Computed values

* LaSi5 (C2/m): r²SCAN La 5d PDOS at EF (states/eV/La atom) 0.14, La 4f PDOS at EF (states/eV/La atom) 0.040, Si 3p PDOS at EF (states/eV/Si atom) 0.059
* orthorhombic CrCo2Pt3 (Cmmm, No. 65): r²SCAN Cr 3d PDOS at EF (states/eV/Cr atom) 0.81, Co 3d PDOS at EF (states/eV/Co atom) 0.49, Pt 5d PDOS at EF (states/eV/Pt atom) 0.31